DFT results

1. NaCuAs (P4/nmm): r2SCAN meta-GGA formation energy from the elements -0.34 eV/atom
2. Na$_5$Si(PO$_4$)$_3$ (R3c): DFT (PBEsol) formation energy from the elements -2.21 eV/atom
3. LiMgAlH$_6$ (P321): r2SCAN meta-GGA average volume per atom 8.8 Å³/atom
4. NiCr$_2$Se$_4$ (C2/m): r2SCAN meta-GGA highest magnetic moment on any atom 2.81 μ_B, saturation magnetisation μ_0M_s 0.00 T, energetic preference for ferromagnetism over the lowest-lying alternative ordering -35 meV per magnetic atom
5. Sr$_3$Sc$_2$O$_5$I$_2$ (Cmcm): r2SCAN meta-GGA lightest principal electron mass 0.58 m0, conduction-band density of states effective mass 1.46 m0, splitting between the lowest and next conduction bands at the conduction band minimum 0.23 eV, closest approach in energy of the next band to the lowest conduction band in the vicinity of the CBM 0.12 eV, abs(E$_c$↑ − E$_c$↓) 0.00 eV, m$_h$* along the lightest direction 0.83 m0
6. Sr$_2$La$_2$Sb$_3$ (Fdd2): r2SCAN meta-GGA net magnetization 0.00 μB/atom
7. PbHfCl$_6$ (P$\bar{3}$1c): r2SCAN+rVV10 mass density 4.46 g cm⁻³, E$_{hull}$ (compound itself excluded from the hull) 17 meV atom⁻¹, E$_{coh}$ per atom 4.09 eV/atom
8. K$_3$Ag$_2$Cl$_5$ (Imm2): r2SCAN meta-GGA net magnetization 0.00 μB/atom
9. HfTiPt6 (P4/mmm): r2SCAN meta-GGA average volume per atom 15.6 Å³/atom
10. KCrThS$_4$ (I4mm): r2SCAN+rVV10 net magnetization 0.43 μB/atom
11. TlGaSe$_2$ (thallium gallium diselenide) (I4/mcm): HSE06 hybrid DFT calculated E$_{gap}$ 1.03 eV [observed: TlGaSe2 (C2/c): band gap = 1.93 eV (indirect)]
12. PbSn2As3 (C2/m): r2SCAN+rVV10 formation energy from the elements -0.01 eV/atom